Computed values

RPBE ΔSCF on r2SCAN+rVV10 geometries run on bare CoSi2(111), ending in a Si-Co-Si trilayer, Nb atom (in Cl3Nb; bonded to 3 Cl, and to 4 Si and 3 Co of the surface) of reacted NbCl5 (split into Cl3Nb (on Co and Si) and 2 × Cl (on Si)), coverage 0.91 per nm² (remark: its lab check passed, but had no case like this; its calibration, in a metal, may not carry over; other products may be lower; less sure for a transition metal in a compound) finished: BE(Nb 3d5/2) relative to the Fermi edge with single-line experimental calibration = 203.68 eV